Calculated properties

CrGe2SeS2 (space group Immm) | r²SCAN (remark: doubtful: the cell and its end members may not have kept one structure) | ΔE_mix vs. Immm CrGe2Se3 and Immm CrGe2S3: 9.047 meV atom⁻¹